First-principles data

According to PBEsol, Mg<sub>2</sub>Be<sub>3</sub>S<sub>4</sub>Se (Imm2) has a directionally averaged hole effective mass (harmonic mean) of 0.735 m_e, a G<sub>VRH</sub> of 32.84 GPa, a VRH-averaged elastic modulus E of 86.01 GPa, a Voigt-Reuss-Hill Poisson ratio ν<sub>VRH</sub> of 0.310 and a polycrystalline P-wave velocity of 6.714 km s⁻¹.